## corundum (Al2O3), carbon-lanthanum pair (C_O–La_Al), charge 0, atom: Al with 4 O at 1.76 to 2.19 Å and 1 C at 1.91 Å, 1.9 Å from the defect
r2SCAN meta-GGA results
ground-state partial charge on aluminum from Bader analysis: 2.46 e
Δq_Bader(Al) relative to the pristine bulk: -0.05 e

## (2×1) reconstruction of clean Si(001), band of the bend of SiH bonded to Ge and two Si (2 modes per cell) at the reacting site after the step SiH2Cl2(g) → SiHCl2* + H* (at the two atoms of one dimer (bare Si and bare Ge)), 2.4 nm² surface cell
rev-vdW-DF2 results
remark: not checked against measurements; the product may have lower forms
infrared intensity I⊥ (per cell, field perpendicular to the surface plane): 0.4 km/mol

## 4H-SiC (P63mc, No. 186), boron-magnesium pair (B_Si–Mg_Si), 4H polytype, charge +1, spin 1, on the quasi-cubic site of Si and the quasi-cubic site of Si, about C1 symmetry, nucleus: C with 3 Si at 1.85 to 1.87 Å and 1 Mg at 2.21 Å, 3.36 Å from the atom with the most spin
PBEsol on HSE06 geometries results
¹³C Fermi contact term a: 14.0 MHz
axial component b of the carbon-13 hyperfine tensor (A∥ = a + 2b): 11.9 MHz
local spin population from Voronoi analysis: 0.270 electrons

## beta-Ga2O3 (C2/m, No. 12), potassium incorporated on the gallium sublattice (K_Ga), charge +1, spin 3/2, on the Ga site with 4 O at a mean 1.84 Å, about C1 symmetry, nucleus: O with 2 Ga at 1.98 to 1.99 Å and 1 K at 2.22 Å, with the most spin
DD-PBE0 on HSE06 geometries results
remark: a lower, rearranged state exists
isotropic part of the ¹⁷O hyperfine tensor: -17.0 MHz
axial component of the ¹⁷O hyperfine tensor, (A∥ − A_iso)/2: -44.1 MHz
¹⁷O NQCC: -13.6 MHz
local spin population from Voronoi analysis: 0.860 electrons

## amorphous In-Zn-O with In:Zn = 2:1, O atom (neighbours Zn at 1.90 Å (which has 4 O), Zn at 1.93 Å (4 O), Zn at 1.97 Å (3 O), Zn at 1.98 Å (4 O); 2.95 Å from the defect) at interstitial H (charge -1; as H on metal; nearest metals Zn at 1.6 Å, Zn at 1.8 Å, Zn at 2.9 Å, In at 2.9 Å and In at 3.1 Å)
HSE06 on r2SCAN geometries results
remark: such values missed their lab check; a learned potential made the glass; usually not the lowest form at this charge
oxygen-17 quadrupolar coupling C_Q: 1.21 MHz
asymmetry ηQ of the quadrupole coupling tensor: 0.43

## reaction Ir(MeCp)(cod)* → Ir(cod)* + (MeCp)* on Ir(111) precovered with 5.0 O per nm², 1.61 nm² cell, cod: 1,5-cyclooctadiene
r2SCAN+rVV10//rev-vdW-DF2 results
remark: the same calculation in rev-vdW-DF2 missed its lab check on clean surfaces' barriers; the barrier may be too high, as the path starts above the reactants' lowest state; any barrier to entering the layer is left out; the saddle is mainly another motion than the bond's breaking
energy of the activated complex relative to the reactant in the gas phase: -0.86 eV

## NiCp2 adsorbed on Ni/Si-terminated NiSi(111) precovered with 3.9 I per nm², 1.54 nm² cell
rev-vdW-DF2 results
d_min(C–Si), adsorbate C to surface Si: 1.95 Å
longest Ni–C bond in the adsorbed species: 2.15 Å
longest C-C bond length in the adsorbate: 1.56 Å

## O interstitial near the SiO2/Si3N4 interface, depth of 0.5 Å in amorphous SiO2 from interface 2, 2 Si neighbor(s) in charge state +2, 2 Si neighbor(s) in charge state -2
HISS results
remark: one site in one model; includes a wider rearrangement of the stack; the defect moves or rebonds away from this site; not converged with the cell's size; the same calculation in HSE06 missed its lab check
Hubbard U of the defect level, U_eff, with q = +1 as the middle charge state: 1.26 eV

## 2H-stacked WSe2 (P63/mmc) in which tin substitutes for 4.17% of the tungsten atoms (impurity density 6.7×10²⁰ cm⁻³), bulk layered crystal, neutral dopants (q = 0) in a periodic array, cell vectors fixed at the undoped r2SCAN+rVV10 lattice, site symmetry -6m2, no spin-orbit interaction
LAK on r2SCAN+rVV10 geometries results
remark: not checked against measurements; another form is close in energy, and other methods may prefer it
minority-spin energy shift of the lowest split CBM component (doped minus undoped): -0.094 eV
spectral weight carried by the lowest level split from the bottom of the conduction band, for minority spin: 29 %
dopant-induced shift ΔE of the second-lowest sublevel of the minority-spin conduction-band edge: 0.037 eV
2nd-lowest Ec sublevel spectral weight (minority spin): 34 %
doping-induced shift of the third-lowest level into which the conduction band edge splits, minority spin: 0.288 eV
SW of the third-lowest conduction-band-edge sublevel, minority spin: 15 %

## amorphous In-Ga-O with In:Ga = 1:5, random atom, no defects
LAK ΔSCF on r2SCAN geometries results
remark: not checked against measurements; a learned potential made the glass
average Ga 2p chemical shift from the mean gallium binding energy in the defect-free film (16 sites): -0.02 eV
ΔBE(Ga 2p) relative to the Ga mean in the defect-free film (min of 16 sites): -0.52 eV
Eb(Ga 2p, highest of 16 sites) − Eb(Ga 2p, defect-free film mean): 0.33 eV
1σ scatter in ΔEB(Ga 2p) over 16 sites: 0.22 eV
average Ga 2p chemical shift for gallium bonded to 4 O (7 sites, relative to the mean gallium binding energy in the defect-free film): 0.04 eV
average Ga 2p chemical shift for gallium bonded to 5 O (8 sites, relative to the mean gallium binding energy in the defect-free film): -0.13 eV

## Zr at a Hf site in the (100) twin boundary of the monoclinic HfO2 polymorph, q = 0, boundary area per solute 1.10 nm²
DFT (PBEsol) results
remark: not checked against measurements
E_seg,min (from a substitutional site in bulk HfO2, negative if bound): 0.00 eV

## Ta5N6 (P63/mcm), Pd on Ta's site, the lowest of the inequivalent sites
optB86b-vdW on r2SCAN geometries results
remark: not checked against measurements
Pd impurity formation energy, referenced to bulk Pd and bulk Ta: 3.56 eV